* Cu₂HgGeTeS₃ (Cm, monoclinic): r²SCAN density 5.91 g/cm³, energy above competing phases 73 meV/atom, cohesive energy 3.20 eV/atom
* Zr₆Cu₇Zn₁₆ (Fm3̄m, cubic): GGA-PBEsol density 7.99 g/cm³, energy above competing phases -13 meV/atom, states at Fermi level 0.44 per eV per atom